Calculated properties

With DFT (LDA), we obtain for Cs2H2Te [C2/c] (-1% biaxial strain in the (010) plane) an effective mass of electrons of 0.56 m₀. With rMGGAC, we obtain for triclinic C₂₀H₂₀S₂ [P-1, #2] (remark: doubtful) an effective mass of electrons of 2.51 m₀. Calculations on Na5AgAs2S8 [Pm] (+1.5% uniaxial strain along [010]) with DFT (PBEsol) yield an effective mass of electrons of 0.38 m₀. With vdW-DF3-opt2, we obtain for orthorhombic Au3 Na1 Te4 Zr1 [Imm2, #44] (remark: doubtful: the gap is so narrow that the bands may be inverted) an effective mass of electrons of 0.09 m₀. Calculations on monoclinic Fe1 P4 Ru1 [P2/m, #10] ((001) biaxial strain, ε∥ = +2%, ε⊥ = 0) with r²SCAN+rVV10 yield an effective mass of electrons of 1.16 m₀. Calculations on a 2D sheet of As4 S3 Te3 with DFT (LDA) (remark: doubtful) yield an effective mass of electrons of 0.23 m₀. Calculations on trigonal F6 Ni1 Sn2 [P-3, #147] (moments aligned ferromagnetically) with rVV10 yield an effective mass of electrons of 2.62 m₀. With GLLB-SC, we obtain for orthorhombic Mo1 Nb2 O8 [Cmm2, #35] (P = 7.5 GPa) (remark: doubtful: the result may have an error that comes from the set-up or the analysis) an effective mass of electrons of 2.47 m₀. With DFT (r2SCAN), we obtain for cubic Li1 Ru1 Si1 Ta1 [F-43m, #216] an effective mass of electrons of 0.35 m₀. Calculations on AgPbI3 [Cmcm] with AM05 yield an effective mass of electrons of 0.36 m₀. With HLE17, we obtain for rhombohedral Mg3 Se2 Te2 Zn1 [R3m, #160] an effective mass of electrons of 0.21 m₀. Calculations on triclinic C₁₀H₂₄Cu₂N₄O₈ [P-1, #2] (P = 4 GPa) with DFT (LDA) (remark: not the ground state; doubtful: the gap is so narrow that the bands may be inverted) yield an effective mass of electrons of 2.69 m₀.